crystal & symmetry & system & method & remark & result \\
\hline
ZrMoS₄ & P6̄m2 & - & GFN1-xTB (tight binding) & doubtful: it relaxed to a cell whose proportions differ from the given one's by over 8% & lowest optical phonon at the zone centre (negative if imaginary) 25.39 cm⁻¹ \\
1T-platinum diselenide & P3̄m1 & - & PBE+D3(BJ) & - & density of states within about 0.2 eV of the Fermi level 0.242 states/eV per atom \\
Al₃PAsSb & Cm & - & PBE0 & - & calculated band gap 2.14 eV \\
3C-silicon carbide & F4̄3m & under biaxial strain of +1% in the (001) plane & Tersoff (force field) & - & lowest optical phonon at the zone centre (negative if imaginary) 953.3 cm⁻¹ \\